Simulation summary

[OFR2] tetragonal LaPtAs in I4_1md: density of states within about 0.2 eV of the Fermi level = 0.452 states/eV per atom
[r2SCAN] trigonal Sn2MoS3Te3 in P3m1: density of states within about 0.2 eV of the Fermi level = 0.453 states/eV per atom
[PBEsol] monoclinic TiW in P2_1/m: density of states within about 0.2 eV of the Fermi level = 1.166 states/eV per atom, mean Fermi velocity = 3.282 10⁵ m/s, Drude plasma energy (mean over directions) = 5.421 eV, resistivity times mean free path, ρλ (mean over directions) = 7.256 10⁻¹⁶ Ω m²
[PBEsol+U] orthorhombic Eu2Ag2Al in Immm: density of states within about 0.2 eV of the Fermi level = 0.568 states/eV per atom, spin polarisation near the Fermi level = -3.77 %, largest spin moment on one atom = 6.762 μB
[LDA] cubic Au3Cu in Pm-3m (remark: doubtful): density of states within about 0.2 eV of the Fermi level = 0.331 states/eV per atom
[LAK] monoclinic ZrNbAl6 in C2/m: density of states within about 0.2 eV of the Fermi level = 0.262 states/eV per atom
[HSE06+D3(BJ)] delta-Sb2Te, -0.75% equibiaxial strain in (10-10): density of states within about 0.2 eV of the Fermi level = 0.076 states/eV per atom, energy relative to the unstrained cell = 0.782 meV/atom, mean in-plane stress, positive in tension = -0.563 GPa
[TPSS] AgAl3 in Cmcm: density of states within about 0.2 eV of the Fermi level = 0.361 states/eV per atom